DFT results

Crystal, Symmetry, Theory, Result
InSnBi₂, No. 225, r2SCAN+rVV10, In 5s orbital occupancy per atom 1.5; mean energy of the filled indium 5s states measured from the Fermi level -4.54 eV; In 5p orbital occupancy per atom 1.6; Sn 5s orbital occupancy per atom 1.8; mean energy of the filled tin 5s states measured from the Fermi level -6.44 eV; Sn 5p orbital occupancy per atom 2.2
Hf₂ZrZn, No. 123, r2SCAN meta-GGA, Hf 5d orbital occupancy per atom 3.2; mean energy of the filled hafnium 5d states measured from the Fermi level -1.69 eV; Zr 4d orbital occupancy per atom 3.1; mean energy of the filled zirconium 4d states measured from the Fermi level -1.53 eV; Zn 3d orbital occupancy per atom 9.9; mean energy of the filled zinc 3d states measured from the Fermi level -7.39 eV
VNi₉In₂, No. 123, r2SCAN meta-GGA, V 3d orbital occupancy per atom 3.9; mean energy of the filled vanadium 3d states measured from the Fermi level -2.74 eV; Ni 3d orbital occupancy per atom 8.9; mean energy of the filled nickel 3d states measured from the Fermi level -1.85 eV; In 5s orbital occupancy per atom 1.3; mean energy of the filled indium 5s states measured from the Fermi level -6.71 eV
NiV(BO₃)₂, No. 2, r2SCAN+U, Ni 3d orbital occupancy per atom 8.2; VBM-referenced center of mass of the occupied Ni 3d partial DOS -2.88 eV; V 3d orbital occupancy per atom 2.9; VBM-referenced center of mass of the occupied V 3d partial DOS -3.29 eV; B 2p orbital occupancy per atom 1.0; VBM-referenced center of mass of the occupied B 2p partial DOS -5.70 eV